Computed values

HfAlTe in P4/nmm, No. 129 was studied in r²SCAN+rVV10, where its volume equals 21.6 Å³/atom.
Within r²SCAN+rVV10, NbSe2S2 in P-1 is found to have a volume of 23.3 Å³/atom.
Within r²SCAN, IrPS in Pmn2₁, No. 31 is found to have a volume of 15.7 Å³/atom.
Ru2Os4B7H in P63/mmc was studied in GGA-PBEsol, where its volume equals 9.3 Å³/atom.